Calculated properties

| formula | case | method | remark | result |
|---|---|---|---|---|
| reaction Rh(acac)(cod)* → Rh(acac)* + cod* on Rh(111) precovered with 5.1 O per nm² | 1.57 nm² cell, acac: acetylacetonate, cod: 1,5-cyclooctadiene | rev-vdW-DF2 | this method missed its lab check on clean surfaces' barriers; the barrier may be far too high, as the path may not begin at the reactant's lowest pose; the clean surface's value is doubtful; only an estimate, as no saddle converged; it binds differently on the clean surface | ΔETS relative to the clean surface (gas-phase reference for both) 1.24 eV |
| Ge-terminated Si(001)-2×1, otherwise clean | reaction AsH* → As* + H* (decomposition of an adsorbed fragment; the group's H moves to a surface Ge atom that is two bonds from its site) bridging the two atoms of one dimer (Ge and Ge), A_cell = 2.36 nm² | r²SCAN+rVV10 | the path was followed in a higher electronic state | zero-point correction to the reaction energy 0.00 eV |